{"compound": "Mg2GeS4", "space_group": "Pnma", "system": "(121) surface, ending in S over 2 S", "method": "r²SCAN", "surface formation energy [J/m^2]": 0.53}
{"compound": "Al₁₄Ca₁₃(110) surface", "space_group": "C2/m", "system": "half a layer of CaAl₂ termination above Ca", "method": "r²SCAN", "surface formation energy [J/m^2]": 0.82}
{"compound": "barium diselenide(201̄) surface", "space_group": "C2/c", "system": "Se termination above Ba", "method": "r2SCAN+rVV10", "surface formation energy [J/m^2]": 0.68}
{"compound": "FeNb₄Si(101) surface", "space_group": "P4/mcc", "system": "2 Nb termination above FeSi", "method": "r²SCAN", "surface formation energy [J/m^2]": 2.46}